{"compound": "bare m-HfO2(-111) surface", "system": "ordered monolayer of the thiol C11H24OS (R-SH → RS* + H*, R = 11-hydroxyundecyl, H* on a surface anion), 2.29 molecules/nm², 1 per cell", "method": "rev-vdW-DF2", "number of gauche bonds in the tails [per cell]": 0, "mean number of bonds to the surface [per molecule]": 2, "mean bond length from the molecule's S to the surface's Hf [Å]": 2.73}
{"compound": "bare Ag(111) substrate", "system": "ordered monolayer of the thiol C18H38S (R-SH → RS* + ½ H2, R = octadecyl), 5.56 molecules/nm², 2 per cell", "method": "rev-vdW-DF2", "remark": "without the metal adatoms that real thiolates bind", "number of gauche bonds in the tails [per cell]": 0, "mean number of bonds to the surface [per molecule]": 2.5, "mean bond length from the molecule's S to the surface's Ag [Å]": 2.55}
{"compound": "clean (0001) facet of α-phase Al2O3", "system": "ordered monolayer of the carboxylic acid C12H22O2 (R-COOH → RCOO* + H*, R = undec-10-enyl, H* on a surface anion), 5.11 molecules/nm², 1 per cell", "method": "rev-vdW-DF2", "number of gauche bonds in the tails [per cell]": 0, "mean number of bonds to the surface [per molecule]": 1, "bond length from the molecule's O to the surface's Al [Å]": 1.79}
{"compound": "bare Cu(100) substrate", "system": "ordered monolayer of the alkyne C6H10 (R-C≡CH → RCC* + ½ H2, R = butyl), 4.51 molecules/nm², 2 per cell", "method": "rev-vdW-DF2", "number of gauche bonds in the tails [per cell]": 0, "mean number of bonds to the surface [per molecule]": 6, "mean bond length from the molecule's C to the surface's Cu [Å]": 2.11}
{"compound": "bare TiN(100) surface", "system": "ordered monolayer of the carboxylic acid C11H5F17O2 (R-COOH → RCOO* + ½ H2, R = 1H,1H,2H,2H-perfluorodecyl), 3.74 molecules/nm², 2 per cell", "method": "rev-vdW-DF2", "number of gauche bonds in the tails [per cell]": 0, "mean number of bonds to the surface [per molecule]": 2, "mean bond length from the molecule's O to the surface's Ti [Å]": 2.08}
{"compound": "bare Ru(0001) substrate", "system": "ordered monolayer of the phosphonic acid C4H11O3P (R-PO(OH)2 → RPO3H* + ½ H2, R = butyl), 3.17 molecules/nm², 1 per cell", "method": "rev-vdW-DF2", "number of gauche bonds in the tails [per cell]": 0, "mean number of bonds to the surface [per molecule]": 3, "mean bond length from the molecule's O to the surface's Ru [Å]": 2.25}
{"compound": "bare W(110) substrate", "system": "ordered monolayer of the thiol C4H10S (R-SH → RS* + ½ H2, R = butyl), 4.04 molecules/nm², 2 per cell", "method": "rev-vdW-DF2", "number of gauche bonds in the tails [per cell]": 0, "mean number of bonds to the surface [per molecule]": 3, "mean bond length from the molecule's S to the surface's W [Å]": 2.44}
{"compound": "bare GaN(10-10)", "system": "ordered monolayer of the thiol C12H26S (R-SH → RS* + H*, R = dodecyl, H* on a surface anion), 3.04 molecules per nm², 1 per cell", "method": "rev-vdW-DF2", "number of gauche bonds in the tails [per cell]": 0, "mean number of bonds to the surface [per molecule]": 1, "bond length from the molecule's S to the surface's Ga [Å]": 2.25}
{"compound": "β-Si3N4(0001) with 6.0 OH and 6.0 NH per nm²", "system": "ordered monolayer of the silanetriol C11H26O4Si (O-H* + R-Si(OH)3 → O-Si(OH)2R* + H2O, R = 11-hydroxyundecyl), 4 molecules per nm², 2 per cell", "method": "rev-vdW-DF2", "remark": "the silanes aren't cross-linked", "number of gauche bonds in the tails [per cell]": 0, "mean number of bonds to the surface [per molecule]": 1, "mean bond length from the molecule's Si to the surface's O [Å]": 1.65}
{"compound": "H-terminated Si(100)-(2×1) (one H per dimer atom)", "system": "ordered monolayer of the alkene C6H12 (Si-H* + R-CH=CH2 → Si-CH2CH2R*, R = butyl), 3.38 molecules/nm², 2 per cell", "method": "rev-vdW-DF2", "number of gauche bonds in the tails [per cell]": 0, "mean number of bonds to the surface [per molecule]": 1, "mean bond length from the molecule's C to the surface's Si [Å]": 1.91}
{"compound": "bare wurtzite ZnO(10-10)", "system": "ordered monolayer of the thiol C12H26S (R-SH → RS* + H*, R = dodecyl, H* on a surface anion), 4.47 molecules/nm², 3 per cell", "method": "rev-vdW-DF2", "number of gauche bonds in the tails [per cell]": 0, "mean number of bonds to the surface [per molecule]": 1.33, "mean bond length from the molecule's S to the surface's Zn [Å]": 2.33}
{"compound": "α-cristobalite SiO2(101) slab with a single-silanol surface coverage of 4.9 per nm²", "system": "ordered monolayer of the aminosilane C14H16F17NSi (O-H* + R-SiMe2(NMe2) → O-SiMe2R* + HNMe2, R = 1H,1H,2H,2H-perfluorodecyl), 2.45 molecules/nm², 2 per cell", "method": "rev-vdW-DF2", "number of gauche bonds in the tails [per cell]": 0, "mean number of bonds to the surface [per molecule]": 1, "mean bond length from the molecule's Si to the surface's O [Å]": 1.67}
{"compound": "bare Mo(110) substrate", "system": "ordered monolayer of the alkyne C12H5F17 (R-C≡CH → RCC* + ½ H2, R = 1H,1H,2H,2H-perfluorodecyl), 3.58 molecules/nm², 1 per cell", "method": "rev-vdW-DF2", "number of gauche bonds in the tails [per cell]": 1, "mean number of bonds to the surface [per molecule]": 6, "mean bond length from the molecule's C to the surface's Mo [Å]": 2.21}
{"compound": "bare rutile TiO2(110)", "system": "ordered monolayer of the thiol C12H26S (R-SH → RS* + H*, R = dodecyl, H* on a surface anion), 2.61 molecules per nm², 1 per cell", "method": "rev-vdW-DF2", "remark": "sensitive to the slab's thickness", "number of gauche bonds in the tails [per cell]": 0, "mean number of bonds to the surface [per molecule]": 1, "bond length from the molecule's S to the surface's Ti [Å]": 2.41}
{"compound": "bare rutile SnO2(110)", "system": "ordered monolayer of the thiol C12H26S (R-SH → RS* + H*, R = dodecyl, H* on a surface anion), 3.11 molecules/nm², 2 per cell", "method": "rev-vdW-DF2", "remark": "sensitive to the slab's thickness", "number of gauche bonds in the tails [per cell]": 0, "mean number of bonds to the surface [per molecule]": 1, "mean bond length from the molecule's S to the surface's Sn [Å]": 2.50}
{"compound": "bare Ta(110) substrate", "system": "ordered monolayer of the carboxylic acid C9H18O2 (R-COOH → RCOO* + ½ H2, R = octyl), 5.21 molecules/nm², 2 per cell", "method": "rev-vdW-DF2", "remark": "a carboxylate has bent over, and binds through its carbon too", "number of gauche bonds in the tails [per cell]": 0, "mean number of bonds to the surface [per molecule]": 7.5, "mean bond length from the molecule's O to the surface's Ta [Å]": 2.24, "mean bond length from the molecule's C to the surface's Ta [Å]": 2.42}
{"compound": "bare Co(0001)", "system": "ordered monolayer of the thiol C11H24S (R-SH → RS* + ½ H2, R = undecyl), 3.81 molecules per nm², 1 per cell", "method": "rev-vdW-DF2", "number of gauche bonds in the tails [per cell]": 0, "mean number of bonds to the surface [per molecule]": 3, "mean bond length from the molecule's S to the surface's Co [Å]": 2.23}
{"compound": "bare Pt(111) substrate", "system": "ordered monolayer of the thiol C11H24S (R-SH → RS* + ½ H2, R = undecyl), 3.75 molecules/nm², 1 per cell", "method": "rev-vdW-DF2", "number of gauche bonds in the tails [per cell]": 0, "mean number of bonds to the surface [per molecule]": 3, "mean bond length from the molecule's S to the surface's Pt [Å]": 2.51}
{"compound": "4H-SiC(0001), with one OH on each top Si atom", "system": "ordered monolayer of the silanetriol C8H20O3Si (O-H* + R-Si(OH)3 → O-Si(OH)2R* + H2O, R = octyl), 3.49 molecules per nm², 2 per cell", "method": "rev-vdW-DF2", "remark": "on the hexagonally stacked one of this polytype's two terraces; the silanes aren't cross-linked", "number of gauche bonds in the tails [per cell]": 0, "mean number of bonds to the surface [per molecule]": 1, "mean bond length from the molecule's Si to the surface's O [Å]": 1.65}
{"compound": "bare AlN(10-10) surface", "system": "ordered monolayer of the thiol C12H26S (R-SH → RS* + H*, R = dodecyl, H* on a surface anion), 2.59 molecules/nm², 2 per cell", "method": "rev-vdW-DF2", "number of gauche bonds in the tails [per cell]": 0, "mean number of bonds to the surface [per molecule]": 2, "mean bond length from the molecule's S to the surface's Al [Å]": 2.50}
{"compound": "bare Cu2O(111) surface", "system": "ordered monolayer of the carboxylic acid C5H10O2 (R-COOH → RCOO* + H*, R = butyl, H* on a surface anion), 3.23 molecules/nm², 1 per cell", "method": "rev-vdW-DF2", "remark": "a non-stoichiometric surface may be more stable; includes a rearrangement of the surface", "number of gauche bonds in the tails [per cell]": 0, "mean number of bonds to the surface [per molecule]": 1, "bond length from the molecule's O to the surface's Cu [Å]": 1.85}
{"compound": "bare m-ZrO2(-111) surface", "system": "ordered monolayer of the carboxylic acid C13H26O2 (R-COOH → RCOO* + H*, R = dodecyl, H* on a surface anion), 4.51 molecules/nm², 2 per cell", "method": "rev-vdW-DF2", "number of gauche bonds in the tails [per cell]": 0, "mean number of bonds to the surface [per molecule]": 1.5, "mean bond length from the molecule's O to the surface's Zr [Å]": 2.22}